First-principles data

With MACE-MPA-0 (machine-learned potential), we obtain for Hf5Zn3 (P4/mmm) (-2% biaxial strain in the (001) plane) a ΔE vs. the undeformed cell of 2.482 meV/atom and a direction-averaged in-plane stress σip (positive for tension) of -1.053 GPa.
Calculations on V5Ga4 (I4/mmm) (+2.25% biaxial strain in the (001) plane) with DFT-r2SCAN (remark: doubtful) yield a ΔE vs. the undeformed cell of 7.330 meV/atom.
Calculations on NpAl3 (Pm-3m) (+4.5% uniaxial strain along [110], other dimensions held) with SevenNet-0 (machine-learned potential) (remark: not the ground state) yield a ΔE vs. the undeformed cell of 12.77 meV/atom and a σ (uniaxial, tension positive) of 4.507 GPa.
Calculations on La2CuO4 (Cmce) (+1.5% biaxial strain in the (001) plane) with SevenNet-l3i5 (machine-learned potential) yield a ΔE vs. the undeformed cell of 3.343 meV/atom and a direction-averaged in-plane stress σip (positive for tension) of 2.528 GPa.
With DFT-PBEsol, we obtain for Cd4Zn4Se7Te (P3m1, trigonal) (applied [11-20]–[0001] shear of +4.5%) a ΔE vs. the undeformed cell of 2.451 meV/atom and a τ_shear of 0.680 GPa.
With DFT-PBEsol, we obtain for ferroelectric LiTaO3 (R3c) (+1% uniaxial strain along [1-100]) a ΔE vs. the undeformed cell of 0.518 meV/atom and a σ (uniaxial, tension positive) of 2.009 GPa.
Calculations on Ag2CuAu9 (C2/m) (+1.5% biaxial strain in the (100) plane) with EAM (force field) yield a ΔE vs. the undeformed cell of 4.461 meV/atom and a direction-averaged in-plane stress σip (positive for tension) of 2.774 GPa.
Calculations on Ta2Nb2C5 (Cm, monoclinic) (biaxially strained by +2.4% in the (001) plane) with PET-OMat-S (machine-learned potential) yield a ΔE vs. the undeformed cell of 22.42 meV/atom and a direction-averaged in-plane stress σip (positive for tension) of 11.92 GPa.
Calculations on Ti3Ru3IrPt2Sn3 (Imm2, orthorhombic) (+2.25% uniaxial strain parallel to [100]) with HSEsol yield a ΔE vs. the undeformed cell of 4.828 meV/atom and a σ (uniaxial, tension positive) of 4.619 GPa.
Calculations on A15 V3Pt (Pm-3n) (-3% uniaxial strain along [111]) with MACE-MPA-0 (machine-learned potential) yield a ΔE vs. the undeformed cell of 8.623 meV/atom and a σ (uniaxial, tension positive) of -6.561 GPa.
Calculations on PtNi (Pmmn, orthorhombic) (+1% uniaxial strain parallel to [001]) with EAM (force field) yield a ΔE vs. the undeformed cell of 0.408 meV/atom and a σ (uniaxial, tension positive) of 1.012 GPa.
With GFN1-xTB (tight binding), we obtain for Ru7Al (Fm-3m) (+4.5% shear strain between [110] and [001]) a ΔE vs. the undeformed cell of 14.50 meV/atom and a τ_shear of 7.632 GPa.
With r2SCAN+D3(BJ), we obtain for WMoSSe2Te (P3m1, trigonal) (biaxially strained by -1% in the (0001) plane) a ΔE vs. the undeformed cell of 3.207 meV/atom and a direction-averaged in-plane stress σip (positive for tension) of -2.389 GPa.
Calculations on Hf3FeRh2 (P4/mmm, tetragonal) (biaxially strained by -1.2% in the (001) plane) with MACE-MPA-0 (machine-learned potential) yield a ΔE vs. the undeformed cell of 2.100 meV/atom and a direction-averaged in-plane stress σip (positive for tension) of -1.691 GPa.
With rev-vdW-DF2, we obtain for Mo2SSe3 (P3m1, trigonal) (biaxially strained by +3% in the (0001) plane) a ΔE vs. the undeformed cell of 23.18 meV/atom and a direction-averaged in-plane stress σip (positive for tension) of 6.116 GPa.
With rigid-ion Morse (force field), we obtain for SnO2 (Fd-3m, cubic) (-3.6% uniaxial strain parallel to [110]) a ΔE vs. the undeformed cell of 10.08 meV/atom and a σ (uniaxial, tension positive) of -6.013 GPa.